First-principles data

Calculations on the elementary step *AlH → *Al + *H on Cu(111) with harmonic transition-state theory on r²SCAN+rVV10//rev-vdW-DF2 (remark: the same calculation in rev-vdW-DF2 missed its lab check on barriers) yield a log10 of the rate constant of the forward reaction in s⁻¹ at 200 °C of 7.3, a log10 of the rate constant of the forward reaction in s⁻¹ at 300 °C of 8.3, a log10 of the rate constant of the forward reaction in s⁻¹ at 400 °C of 9.0 and a 300 °C reverse rate constant per site at unit coverages, log10(k/s⁻¹) of 10.4.
With harmonic transition-state theory on r²SCAN+rVV10//rev-vdW-DF2, we obtain for the reaction CuI* → Cu* + I* on Al-terminated θ-CuAl2(001) precovered with 10.9 Al per nm² (1.46 nm² cell) (remark: the same calculation in rev-vdW-DF2 missed its lab check on clean surfaces' barriers; an adsorbed state may be short-lived; it may split as it lands; the saddle has no imaginary mode on a rigid slab) a log10 of the rate constant of the forward reaction in s⁻¹ at 200 °C of 11.2, a log10 of the rate constant of the forward reaction in s⁻¹ at 300 °C of 11.4 and a log10 of the rate constant of the forward reaction in s⁻¹ at 400 °C of 11.6.